Calculated properties

- α-cristobalite SiO2(101) with 4.9 single silanols per nm², band of the bend of OH bonded to Hf and In (one mode per cell) at the reacting site after the step Hf-O-H* + InMe3 → Hf-O-InMe2* + CH4 (earlier: HfCl4 binds at O-H and loses Cl as HCl, then H2O replaces the grafted group's Cl with OH, releasing HCl (three times)), 1.6 nm² cell: r²SCAN+rVV10 (remark: such values missed their lab check in r2SCAN+rVV10; the product may have lower forms) harmonic vibrational wavenumber ν̃ 644 cm-1, harmonic vibrational frequency upon H-to-D isotopic substitution 478 cm-1
- cubic Sc2O3 (Ia-3), hydrogen–vacancy defect pair (H_i–V_O), charge 0, C1 symmetry, local vibrational mode: the 2nd highest of 2: HSE06 at r²SCAN's lattice (remark: the H fills the vacancy) ω_harm 1006 cm-1
- dimerized Si(100) slab (2×1 reconstruction, one terminal H per dimer atom), band of the antisymmetric stretch of H bonded to two B (the higher in wavenumber of 2 such; one mode per cell) at the reacting site after the step Si-H* + B2H6 → Si-B2H5* + H2, cell area 1.2 nm²: PBEsol (remark: the product may have lower forms) harmonic vibrational wavenumber ν̃ 1806 cm-1
- β-phase Si3N4 (0001) surface with areal densities of 6.0 NH2/nm² and 6.0 NH/nm², band of the symmetric C-H stretch of CH2 bonded to C and N (mixed with the symmetric C-H stretch of CH3 bonded to N; one mode per cell) at the reacting site before the step N-Hf(NH2)(NEtMe)2* + NH3 → N-Hf(NH2)2(NEtMe)* + HNEtMe (earlier: Hf(NEtMe)4 binds at N-H and loses NEtMe as HNEtMe, then NH3 replaces the grafted group's NEtMe with NH2, releasing HNEtMe), cell area 1.5 nm²: PBEsol (remark: such values missed their lab check in r2SCAN+rVV10) harmonic vibrational wavenumber ν̃ 2809 cm-1